compound & symmetry & system & theory & result \\
\hline
sulvanite-type Cu3TaSe4 & P-43m & temperature: 600, doping: 20 & a constant relaxation time in r2SCAN with spin-orbit coupling & S (n-type, 10²⁰ cm⁻³, 600 K, constant τ) -309 μV/K; S (p-type, 10²⁰ cm⁻³, 600 K, constant τ) 284 μV/K \\
Rb₂KAu₃As₂ & R3̄m & temperature: 600, bands: hse06, doping: 20 & Boltzmann transport at a constant relaxation time (r2SCAN's bands fitted to HSE06's, with spin-orbit coupling) & S (n-type, 10²⁰ cm⁻³, 600 K, constant τ) -142 μV/K; conductivity effective mass at an electron concentration of 10²⁰ cm⁻³ and 600 K 0.42 m_0; Nv*K* for electrons (n = 10²⁰ cm⁻³, T = 600 K) 1.7; maximum n-type power factor at 600 K (τ = 10 fs) 28.8 μW/(cm K²); (S²σ)_max for electron doping along the highest-PF axis (CRTA, τ = 10 fs, T = 600 K) 31.5 μW/(cm K²); best-to-worst-axis S²σ ratio at 600 K, at the electron concentration that maximises the best-axis S²σ 1.8 \\